r²SCAN+rVV10 gives the (103) surface plane of dizinc stannate (Zn2SnO4) (P4122) (remark: may be polar) a γ_surf of 1.6 J/m^2.
DFT-r2SCAN gives the (321) surface of Ba2Cu3Sn5 (Ibam) a γ_surf of 0.7 J/m^2.
DFT-r2SCAN predicts that the Ti5Os(011) surface (C2/m) has a γ_surf of 2.3 J/m^2.
DFT-r2SCAN predicts that the ScHf(20-21) surface (P-6m2) has a γ_surf of 1.7 J/m^2.
DFT-r2SCAN gives the CaPd3Si2(11-3) surface (C2/m) a γ_surf of 1.2 J/m^2.
DFT-r2SCAN gives the LaPd2Al2(101) surface (P4/nmm) a γ_surf of 1.4 J/m^2.
r²SCAN+rVV10 predicts that the (011) surface plane of lead thiohypodiphosphate (Pb2P2S6) (P21/c) has a γ_surf of 0.3 J/m^2.
DFT-r2SCAN gives the BeZnSi2As4(100) surface (I-4) a γ_surf of 0.9 J/m^2.
DFT-r2SCAN gives the (01-11) surface of Sc3AgGa2 (P-3m1) a γ_surf of 1.4 J/m^2.
r²SCAN+rVV10 predicts that the (001) surface of Ag2HgSiSe4 (I-42m) has a γ_surf of 0.3 J/m^2.
DFT-r2SCAN gives the (001) surface plane of manganese(II) aluminate (MnAl2O4) (Imma) a γ_surf of 1.0 J/m^2.
DFT-r2SCAN predicts that the α-niobium hemicarbide(201) surface (Pnma) has a γ_surf of 2.9 J/m^2.
r²SCAN+rVV10 gives the Sr7Bi3O2(110) surface (I4/mmm) a γ_surf of 0.6 J/m^2.
DFT-r2SCAN predicts that the MnP-type platinum monosilicide(111) surface has a γ_surf of 1.4 J/m^2.
DFT-r2SCAN gives the Sc9Cd3O2(0001) surface (P-3m1) a γ_surf of 1.3 J/m^2.
r²SCAN+rVV10 predicts that the PbGeS2(010) surface (Pmc21) has a γ_surf of 0.5 J/m^2.
DFT-r2SCAN gives the Y2Zr3Si4(211) surface (P41212) a γ_surf of 1.8 J/m^2.
r²SCAN+rVV10 gives the Sc7P3(21-30) surface (P63mc) a γ_surf of 1.6 J/m^2.
DFT-PBEsol predicts that the (110) surface of ScV2Al4 (I4/mmm) has a γ_surf of 1.9 J/m^2.
DFT-r2SCAN gives the (001) surface plane of bismuth oxyselenide (Bi2O2Se) (I4/mmm) (remark: perhaps lowered by a distortion) a γ_surf of 0.4 J/m^2.
DFT-r2SCAN gives the Sc2Al3(120) surface (Fdd2) a γ_surf of 1.4 J/m^2.
DFT-r2SCAN gives the (101) surface of Sc2Pt4Al3 (Cmce) a γ_surf of 1.6 J/m^2.
r²SCAN+rVV10 gives the (211) surface of AgAlTe2 (I-42d) a γ_surf of 0.5 J/m^2.
DFT-r2SCAN predicts that the (0001) surface of MnPd5 (P-62m) has a γ_surf of 1.5 J/m^2.
DFT-r2SCAN predicts that the CdSiN2(101) surface (I-42d) has a γ_surf of 2.0 J/m^2.
DFT-r2SCAN predicts that the ScNi8P2(310) surface (C2/m) (non-spin-polarized) has a γ_surf of 1.9 J/m^2.
DFT-r2SCAN predicts that the β-tin(II) tetraborate(210) surface has a γ_surf of 0.8 J/m^2.
DFT-r2SCAN gives the (310) surface of TaNbO4 (I41md) (remark: may be polar) a γ_surf of 1.2 J/m^2.
DFT-r2SCAN gives the (010) surface of MgCdZn2O4 (Pmn21) a γ_surf of 1.1 J/m^2.
DFT-r2SCAN predicts that the (001) surface of Ho2V2C3 (C2/m) has a γ_surf of 1.6 J/m^2.
DFT-r2SCAN predicts that the GePo2O6(010) surface (P21/c) has a γ_surf of 0.8 J/m^2.
DFT-r2SCAN predicts that the (111) surface of Li3Pb (Fm-3m) has a γ_surf of 0.6 J/m^2.